Calculated properties

formula; space group; system; functional; remark; result
Ni2Al3; P-3m1, trigonal; cadmium diffusion by exchange with a vacancy, begun from Cd on an Ni site and an Ni vacancy, lowest pair configuration with Cd relocated to an Al site; r²SCAN; "not checked against measurements; an upper bound; activation energies built on it missed their lab check"; "migration energy in the (001) plane 2.55 eV; upper bound on the migration barrier for three-dimensional diffusion 3.01 eV; peak energy of the highest impurity–vacancy exchange step, measured from the most strongly bound impurity–vacancy pair 2.02 eV"
wolfram; Pm-3n, cubic; beryllium diffusion by exchange with a vacancy, W-site substitutional–vacancy pair, vacancy also on the W site; optB86b-vdW on r2SCAN geometries; not checked against measurements; "migration energy in the (001) plane 2.37 eV; upper bound on the migration barrier for three-dimensional diffusion 2.49 eV; peak energy of the highest impurity–vacancy exchange step, measured from the most strongly bound impurity–vacancy pair 1.54 eV; binding energy of the solute–vacancy pair (positive values mean binding) 0.02 eV"
diffusion of the pair of substitutional O and a vacancy on N sites along the Σ13 (510)[001] symmetric tilt grain boundary in rock-salt TiN; -; -; r²SCAN; not checked against measurements; "ΔEm ([001]) 2.19 eV; ΔEm ([1-50]) 3.23 eV; lowest activation energy for migration along the boundary minus that in the bulk -1.21 eV; migration barrier in the easiest direction minus the bulk's, plus the segregation energy -1.72 eV"
diffusion of the pair of substitutional S and a vacancy on Si sites along the (112)[1-10] symmetric tilt grain boundary in C11b MoSi2; -; -; RPBE; not checked against measurements; "ΔEm ([1-10]) 2.09 eV; ΔEm ([11-1]) 2.91 eV; lowest activation energy for migration along the boundary minus that in the bulk 1.04 eV; migration barrier in the easiest direction minus the bulk's, plus the segregation energy -1.02 eV"
trinickel silicide; Pm-3m, cubic; manganese interstitial migration; optB86b-vdW on r2SCAN geometries; not checked against measurements; "migration energy in the (100) plane 0.66 eV; Em (3D) 1.26 eV; solution energy at the highest saddle point, relative to bulk Mn 4.27 eV; ΔE (true interstitial − most stable form, on a host atom's site) 0.55 eV; diffusion barrier between interstitial sites, excluding paths that rest on a host atom's site 0.92 eV"
diffusion of the pair of substitutional S and a vacancy on Si sites along the coincidence interface of C54 TiSi2(001) with Ru(0001); -; matched at 1:3 surface cells, rotated by 29.9°, Ru strained by 2% and 1.4%, with a the shortest axis and c the longest; RPBE; "the same calculation in r2SCAN missed its lab check; an idealized interface"; "ΔEm ([110]) 0.46 eV; in-plane hopping barrier perpendicular to [110] 0.46 eV; lowest activation energy for migration along the boundary minus that in the bulk -0.43 eV; migration barrier in the easiest direction minus the bulk's, plus the segregation energy -0.71 eV"
diffusion of the pair of substitutional Cl and a vacancy on Cu sites along the (101)[010] symmetric tilt grain boundary in θ-CuAl2; -; -; GGA-PBEsol; "not checked against measurements; the defect's lowest form includes an antisite, and might come apart; a path might leave an antisite behind; a lower structure of the clean boundary exists; a lower path may exist"; "ΔEm ([010]) 2.43 eV; ΔEm ([-101]) 2.43 eV; lowest activation energy for migration along the boundary minus that in the bulk 1.10 eV; migration barrier in the easiest direction minus the bulk's, plus the segregation energy -0.06 eV"
interstitial diffusion of B along the (131) twin boundary of the C54 phase of TiSi2; -; a < b < c; RPBE; not checked against measurements; "ΔEm ([10-1]) 1.81 eV; in-plane hopping barrier perpendicular to [10-1] 1.81 eV; lowest activation energy for migration along the boundary minus that in the bulk 0.21 eV; migration barrier in the easiest direction minus the bulk's, plus the segregation energy -0.10 eV"
Al3Sc; Pm-3m; Sb migration by the vacancy mechanism, on Al's site, paired with a vacancy of Al; RPBE on r2SCAN geometries; "not checked against measurements; activation energies built on it missed their lab check"; "Em (3D) 1.06 eV; peak energy of the highest impurity–vacancy exchange step, measured from the most strongly bound impurity–vacancy pair 0.87 eV"
V2AlC; P63/mmc; Ir migration by the vacancy mechanism, on Al's site, paired with a vacancy of Al; RPBE on r2SCAN geometries; "not checked against measurements; activation energies built on it missed their lab check"; "migration energy in the (001) plane 1.08 eV; peak energy of the highest impurity–vacancy exchange step, measured from the most strongly bound impurity–vacancy pair 1.08 eV"
theta-Al2O3; C2/m; C migration by the vacancy mechanism, path: the lowest for long-range travel along one line, on O's site, paired with a vacancy of O, charge 0; r²SCAN; "depends on the cell's size; not checked against measurements"; "migration energy barrier 3.27 eV; pressure derivative of the migration barrier, dE_m/dP -1.4 Å³; rate of change of the diffusion barrier with equibiaxial tensile strain in the (001) plane 677 meV/%; strain derivative of the migration barrier for uniaxial stress along [100] (tensile strain positive) 599 meV/%"
titanium(IV) carbide; Fm-3m, cubic; migration of the titanium vacancy, diffusion of the material's own atoms; RPBE on r2SCAN geometries; "not checked against measurements; a lower path may be missing; activation energies built on it missed their lab check"; Em (3D) 4.56 eV